Crystal; Symmetry; System; Theory; Remark; Result
gas-phase reaction SeH(NHtBu) → SeH + NHtBu; -; -; PBE0-D3(BJ); not checked against measurements; "bond dissociation enthalpy at 298 K 218.5 kJ/mol; reaction entropy at 298 K and 1 bar 160 J/(mol K)"
3C-GaP; -; P self-interstitial (P(i)), charge state -1; r²SCAN; -; "Bader charge of P (mean over 2 atoms 1.1 Å from the defect's centre) -0.59 e; Bader charge of Ga (mean over 2 atoms 2.5 Å from the defect's centre) 0.82 e; Bader charge of Ga (mean over 2 atoms 2.8 Å from the defect's centre) 0.76 e; Bader charge of P (mean over 2 atoms 3.6 Å from the defect's centre) -0.75 e; Bader charge of P (mean over 2 atoms 3.9 Å from the defect's centre) -0.78 e; Bader charge of P (mean over 2 atoms 4.0 Å from the defect's centre) -0.78 e"
amorphous phase of In-Ga-Zn-O with 1:3:2 cation stoichiometry; -; "O atom (bonded to 1 In and 2 Ga; 3.02 Å from the defect) at interstitial H (charge -1; as H on metal; nearest metals Ga at 1.6 Å, Ga at 2.5 Å, Zn at 2.8 Å, Zn at 2.9 Å and Zn at 3.4 Å)"; r²SCAN; "not checked against measurements; a learned potential made the glass; usually not the lowest form at this charge; includes a lasting rearrangement of the glass; without the cell's charged background, about 0.2 eV higher per unit of positive charge; with the core hole its sign may differ"; "initial-state O 1s binding-energy shift (relative to its element's mean in the defect-free film) -0.05 eV; initial-state O 1s binding-energy shift (relative to the same atom without the defect) -0.24 eV"
MgRuSn4; I4/mcm; r2SCAN-relaxed structure; PBEsol; -; "product ρλ of resistivity and mean free path (constant mean free path, along a) 66.8 ×10⁻¹⁶ Ω m²; product ρλ of resistivity and mean free path (constant mean free path, along c) 23.3 ×10⁻¹⁶ Ω m²; product ρλ of resistivity and mean free path (constant mean free path, from the conductivity's mean over directions) 41.2 ×10⁻¹⁶ Ω m²"
an adlayer of SiH on Ni-terminated δ-Ni2Si(100) (axes b < a < c); -; 1.05 nm² cell; rev-vdW-DF2; the surface itself rearranges; "work function (13.4 per nm²) 4.35 eV; mean Bader charge per adsorbate (13.4 per nm²) 0.24 e; work function (15.3 per nm²) 4.04 eV; mean Bader charge per adsorbate (15.3 per nm²) 0.19 e"
zinc-blende InP; -; Fe-on-In substitution (FeIn), overall spin moment 5 μB when the defect charge is 0, 4 μB when it is -1; DD-r2SCAN; "this level is far from its measurements; such barriers missed their lab check, and real ones can be far lower"; "classical capture barrier from the configuration-coordinate curves (electron capture at charge 0) 0.70 eV; Marcus capture barrier (electron capture at charge 0) 0.69 eV; classical capture barrier from the configuration-coordinate curves (hole capture at charge -1) 1.25 eV; Marcus capture barrier (hole capture at charge -1) 1.15 eV"
ZrO2:Al,V (9.38 and 9.38 cat%, respectively) in the monoclinic P21/c phase; -; zero pressure, one Zr26Al3V3O64 SQS; r²SCAN; "not checked against measurements; the polar phase is strongly distorted"; energy relative to the polar Pca21 phase -52.6 meV per formula unit
gas-phase reaction CH3C(CH3)2CH3 → CH3C(CH3)CH3 + CH3; -; -; RPBE//PBE0-D3(BJ); -; reaction enthalpy at 298 K 303.1 kJ/mol